Calculated properties

PBEsol run on CdGa2O4 (R3m) finished: theoretical density = 6.52 g/cm3, energy above the convex hull of competing phases = 96 meV atom⁻¹ [lab value: CdGa2O4 (spinel, Fd-3m): density 6.62 g/cm³ (X-ray density)]